First-principles data

Task: estimate the GGA-PBE result for CdZn3SeSTe2 [#8].
Answer: heat of formation -0.55 eV per atom